## gas-phase dissociative ionization e⁻ + Hf(NMe2)2(NEtMe) → Hf(NMe2)(NEtMe)⁺ (rearranged) + NMe2 + 2 e⁻
B2GP-PLYP-D3(BJ)//ωB97X-D3(BJ) results
remark: not checked against measurements
thermochemical onset at 0 K: 9.32 eV

## gas-phase dissociation Zn(SiMe3)2 → Zn(SiMe3) + SiMe3
B2GP-PLYP-D3(BJ)//ωB97X-D3(BJ) results
remark: not checked against measurements
bond dissociation energy at 0 K: 2.66 eV

## oxygen vacancy (V_O) in amorphous indium gallium oxide with In:Ga = 2:1, structure 4, 180 atoms per cell
HSE06 (relaxed in HSE06) results
remark: a learned potential made the glass; not checked against measurements
macroscopic migration barrier, highest saddle on the easiest long-range path minus deepest-site energy, q = +2: 1.46 eV

## hydroxyl-covered (0001) face of alpha-Al2O3 with 15.3 bridged OH groups/nm², band of the rock of CH3 bonded to N (mixed with the bend of OH bonded to two Al; the 2nd highest in wavenumber of 3 such; 2 modes per cell) at the reacting site after the step O-H* + SiMe2(NMe2)2 → O-SiMe2(NMe2)* + HNMe2, in-plane cell area of 1.4 nm²
rev-vdW-DF2 results
remark: such values missed their lab check in r2SCAN+rVV10; the product may have lower forms
mean harmonic wavenumber weighted by IR intensity: 1147 cm^-1

## FeSi-type RuSi (space group P213), interstitial Cu
r2SCAN with HSE06 band edges results
remark: an unsure finite-size correction; a lower state may be missing; this method missed its lab check on levels
zero-phonon line (ZPL) for hole capture at q = 0: 0.49 eV
E_rel (h⁺ capture at q = 0): 0.05 eV
FWHM at 300 K of the luminescence from hole capture by a centre of charge 0: 0.12 eV

## Mo(CH3)Br3/Mo(110)
rev-vdW-DF2 results
remark: some starts fell apart, so it may be short-lived
net charge of the adsorbed species by Bader analysis: -1.45 e
work function change upon adsorption at one adsorbate per 1.12 nm²: -0.62 eV
highest harmonic vibrational frequency of the adsorbate: 2980 cm^-1

## Cl on O's site in amorphous Ga-Zn oxide (Ga:Zn = 1:5), at an O site originally bonded to Zn at 1.82 Å, Zn at 2.05 Å, Zn at 2.12 Å, Zn at 2.18 Å
DD-PBE0 results
remark: a learned potential made the glass; not checked against measurements; one site in one model
Ec − ε(+/-): 0.17 eV

## NO* on Al/Rh-terminated RhAl(110)
optB88-vdW//rev-vdW-DF2 results
remark: the same calculation in rev-vdW-DF2 missed its lab check on binding energies
Gibbs adsorption energy within the harmonic approximation at 200 °C and 10 Pa: -0.45 eV
Gibbs adsorption energy within the harmonic approximation at 300 °C and 10 Pa: -0.21 eV
Gibbs adsorption energy within the harmonic approximation at 400 °C and 10 Pa: 0.03 eV

## GaAs (space group F-43m, #216), undissociated 60° dislocation, Burgers vector 1/2⟨110⟩, line along ⟨110⟩, glide plane (111), core structure: Ga core: glide set, with a 5/7 ring and a single period; As core: glide set, with a 5/7 ring and its core atoms paired along the line, dipole array with cores 20 Å apart
r2SCAN results
remark: not checked against measurements
average dislocation core energy of the As-core and Ga-core dislocations, core cutoff radius b: 0.326 eV/Å
dislocation line energy (core + elastic), average of the As and Ga cores: 0.979 eV/Å
coefficient of ln(R/rc) in the elastic energy per unit length: 0.461 eV/Å
ΔV/L, averaged over the As and Ga cores: 2.0 Å³/Å

## initially bare Au(100), after adsorbing 3.0 Br per nm², reaction Br(g) → Br(surface), 1.34 nm² cell
r2SCAN+rVV10 results
remark: this method missed its lab check
average ΔE of reaction over the coverage range from zero to the present coverage: -2.74 eV

## InGaZnO4 (amorphous), Ga atom (bonded to 4 O at 1.86 to 1.90 Å), undefected host, quenched structure no. 5
r2SCAN results
remark: such values missed their lab check; a learned potential made the glass
C_Q(⁷¹Ga): -11.7 MHz
electric field gradient asymmetry parameter: 0.62

## polar Pca2₁ phase of HfO2 with 6.25 cat.% Al and compensating vacancies on 1.56% of O sites, fully relaxed, single Hf30Al2O63 SQS
r2SCAN+rVV10 results
ECN(Al): 5.0
average length of bonds to Al: 1.902 Å
ECN(Hf): 6.6
average length of bonds to Hf: 2.123 Å
ECN(O): 3.3
average length of bonds to O: 2.107 Å